Computed values

* the aqueous cleavage of the Si-Cl bond of Si(OSiH3)3-Cl (a cluster model of SiO2 with leftover Cl) by OH⁻, 3 further explicit waters, etchant at 1 mol/L, direct path with no adduct: PBE0-D3(BJ)/SMD//B3LYP-D4 (remark: this method missed its lab check) overall free-energy barrier ΔG‡ (25 °C, largest climb from the reactants or any earlier minimum) 55.3 kJ mol⁻¹, log10 of the reaction rate per bond in 1/s from the Eyring equation at 25 °C with 1 M etchant 3.1
* aqueous-phase Si–N bond cleavage by H2O, aided by F⁻, in the SiN_x model cluster Si(OH)3-N(SiH3)2, plus 3 explicit H2O, etchant conc. 1 M, proceeding associatively on a path other than the lowest found: PBE0-D3(BJ)/SMD//B3LYP-D4 (remark: this method missed its lab check; ωB97M-V's Si-N barriers are far below those from measured etch rates) overall free-energy barrier ΔG‡ (25 °C, largest climb from the reactants or any earlier minimum) 99.3 kJ mol⁻¹
* reaction of the F⁻ anion with Sn(OH)3–OSn(OH)3 (model compound for SnO2) that cleaves the Sn–O linkage in water, with 3 more explicit water molecules and 1 mol dm⁻³ etchant, entering group attaches to the metal first, not the most favourable route found: ωB97M-V/SMD//B3LYP-D4 (remark: this method missed its lab check; the metal has fewer neighbors than in many solids, so may react far more easily than its film; the metal may hold too few waters; ωB97M-V's barriers on metals are below measured ones; forms with a further bridge, which can be much lower, were left out) overall free-energy barrier ΔG‡ (25 °C, largest climb from the reactants or any earlier minimum) 50.3 kJ mol⁻¹
* Ga–P bond cleavage in Ga(OH)2(H2O)-PH2 (a cluster model of GaP) by HF in aqueous solution, no further explicit waters, etchant at 1 mol/L, a path on which the metal first binds the new group: LC-ωPBE-D3(BJ)/SMD//B3LYP-D4 (remark: this method missed its lab check; the metal has fewer neighbors than in many solids, so may react far more easily than its film; the metal may hold too few waters; ωB97M-V's barriers on metals are below measured ones) overall free-energy barrier ΔG‡ (25 °C, largest climb from the reactants or any earlier minimum) 65.8 kJ mol⁻¹, log10 of the reaction rate per bond in 1/s from the Eyring equation at 25 °C with 1 M etchant 1.3
* aqueous-phase Si-N cleavage by HF + H3PO4 in Si(NHSiH3)3-NH2 (SiN cluster model), associative reaction path, 1 M etchant as a preformed complex, 3 added explicit waters: ωB97M-V/C-PCM//B3LYP-D4 (remark: this method missed its lab check; ωB97M-V's Si-N barriers are far below those from measured etch rates) Gibbs free energy barrier at 25 °C (largest rise from the reactants or any preceding minimum, including off-path minima) 68.3 kJ mol⁻¹, log10 of the per-bond transition state theory rate in s⁻¹ at 25 °C with 1 M preformed etchant complex 0.8
* B-O bond-breaking reaction in wet etching of borosilicate glass (modeled as a B(OH)F-OSi(OH)3 cluster) by aqueous HF, microsolvated by 3 extra waters, 1 mol/L etchant, associative route: PBE0-D3(BJ)/SMD//B3LYP-D4 (remark: this method missed its lab check) Gibbs free energy barrier at 25 °C (largest rise from the reactants or any preceding minimum, including off-path minima) 50.6 kJ mol⁻¹, log10 of the reaction rate per bond in 1/s from the Eyring equation at 25 °C with 1 M etchant 3.9
* Si–C bond cleavage in the SiC or SiCO cluster model Si(OH)3-CH2SiH3 by HF in aqueous solution, 1 further explicit water, etchant at 1 mol/L, an alternative to the lowest path found, direct path with no adduct: ωB97M-V/C-PCM//B3LYP-D4 (remark: this method missed its lab check) overall free-energy barrier ΔG‡ (25 °C, largest climb from the reactants or any earlier minimum) 180.9 kJ mol⁻¹
* aqueous-phase oxidation of Si(SiH3)F2-SiH3 (a model cluster for silicon) by ClO⁻ at the Si-Si bond, extra explicit H2O: 3, etchant: 1 mol/L, reaction type: multistep oxidation: ωB97M-V/SMD//B3LYP-D4 (remark: this method missed its lab check; rough, as its top isn't a saddle) Gibbs free energy barrier at 25 °C (largest rise from the reactants or any preceding minimum, including off-path minima) 44.1 kJ mol⁻¹, log10 of the reaction rate per bond in 1/s from the Eyring equation at 25 °C with 1 M etchant 5.1, dilute-limit log k at 25 °C (k = second-order Eyring rate constant per bond in M⁻¹ s⁻¹) 6.5
* aqueous oxidation of the Si-Si bond of SiH(GeH3)2-SiH3 (a cluster model of SiGe) by HO2⁻, extra explicit H2O: 3, etchant: 1 mol/L, reaction type: multistep oxidation: PBE0-D3(BJ)/SMD//B3LYP-D4 (remark: this method missed its lab check) overall free-energy barrier ΔG‡ (25 °C, largest climb from the reactants or any earlier minimum) 49.7 kJ mol⁻¹, log10 of the reaction rate per bond in 1/s from the Eyring equation at 25 °C with 1 M etchant 4.1
* wet-chemical scission of the zirconium silicate model compound Zr(OH)3–OSi(OH)3 at its Zr–O linkage by HF combined with H3O⁺ in aqueous medium, route starting with metal binding of the new group, in 1 M pre-associated etchant with 3 extra explicit solvent waters: PBE0-D3(BJ)/SMD//B3LYP-D4 (remark: this method missed its lab check; the metal has fewer neighbors than in many solids, so may react far more easily than its film; the metal may hold too few waters; ωB97M-V's barriers on metals are below measured ones; forms with a further bridge, which can be much lower, were left out) overall free-energy barrier ΔG‡ (25 °C, largest climb from the reactants or any earlier minimum) 57.4 kJ mol⁻¹, log10 of the per-bond transition state theory rate in s⁻¹ at 25 °C with 1 M preformed etchant complex 2.7
* aqueous cleavage of the B-O bond of B(OH)2-OSi(OH)3 (a cluster model of borosilicate glass) by NH2OH (by its O), microsolvated by 3 extra waters, 1 mol/L etchant, associative route: PBE0-D3(BJ)/SMD//B3LYP-D4 (remark: this method missed its lab check) overall free-energy barrier ΔG‡ (25 °C, largest climb from the reactants or any earlier minimum) 49.5 kJ mol⁻¹, log10 of the reaction rate per bond in 1/s from the Eyring equation at 25 °C with 1 M etchant 4.1
* B-O bond-breaking reaction in wet etching of borosilicate glass (modeled as a B(OH)2-OSi(OH)3 cluster) by aqueous NH3, microsolvated by 3 extra waters, 1 mol/L etchant, associative route: LC-ωPBE-D3(BJ)/SMD//B3LYP-D4 (remark: this method missed its lab check) overall free-energy barrier ΔG‡ (25 °C, largest climb from the reactants or any earlier minimum) 95.5 kJ mol⁻¹, log10 of the reaction rate per bond in 1/s from the Eyring equation at 25 °C with 1 M etchant -3.9
* Si–O bond cleavage by aqueous OH⁻ in the low-k organosilicate cluster model Si(CH3)2(OH)-OSiH3, microsolvated by 3 extra waters, 1 mol/L etchant, associative route: ωB97M-V/C-PCM//B3LYP-D4 (remark: this method missed its lab check) overall free-energy barrier ΔG‡ (25 °C, largest climb from the reactants or any earlier minimum) 61.5 kJ mol⁻¹, log10 of the reaction rate per bond in 1/s from the Eyring equation at 25 °C with 1 M etchant 2.0
* SiH2(GeH3)–GeH3 + H3O⁺(aq) (Si–Ge acid hydrolysis, SiGe cluster model), 3 additional explicit water molecules, 1 M etchant, direct pathway without adduct formation: ωB97M-V/SMD//B3LYP-D4 (remark: this method missed its lab check; probably too high, as the hydronium must stay beside the bond; ωB97M-V's barriers for Ge and SiGe are far above those from measured etch rates) overall free-energy barrier ΔG‡ (25 °C, largest climb from the reactants or any earlier minimum) 165.5 kJ mol⁻¹, log10 of the reaction rate per bond in 1/s from the Eyring equation at 25 °C with 1 M etchant -16.2, dilute-limit log k at 25 °C (k = second-order Eyring rate constant per bond in M⁻¹ s⁻¹) -16.2
* the aqueous cleavage of the Si-O bond of SiH-O at a corner of the cage Si4O6, whose other corners bear H (a cluster model of hydrogen silsesquioxane) by H3PO4, 3 further explicit waters, etchant at 1 mol/L, associative path: ωB97M-V/SMD//B3LYP-D4 (remark: this method missed its lab check) overall free-energy barrier ΔG‡ (25 °C, largest climb from the reactants or any earlier minimum) 44.5 kJ mol⁻¹, log10 of the reaction rate per bond in 1/s from the Eyring equation at 25 °C with 1 M etchant 5.0, dilute-limit log k at 25 °C (k = second-order Eyring rate constant per bond in M⁻¹ s⁻¹) 5.0
* the aqueous oxidation of the Si-Si bond of SiH(GeH3)2-SiH3 (a cluster model of SiGe) by H2O2, 3 further explicit waters, etchant at 1 mol/L, one-step oxidation: LC-ωPBE-D3(BJ)/SMD//B3LYP-D4 (remark: this method missed its lab check) overall free-energy barrier ΔG‡ (25 °C, largest climb from the reactants or any earlier minimum) 153.2 kJ mol⁻¹, log10 of the reaction rate per bond in 1/s from the Eyring equation at 25 °C with 1 M etchant -14.0